Ba-Rh-Zn compound BaRh2Zn2 (I4/mmm), point defect Vac_Rh⁰, 25-atom simulation cell, with respect to the elemental phases by HSE06 (remark: doubtful: it includes the strain energy of another functional's geometry) → formation energy 0.56 eV
rubidium mercury indium telluride RbHg2InTe4 (I222), (010) facet, 13.2 Å thick by mTASK → calculated smallest direct gap 2.752 eV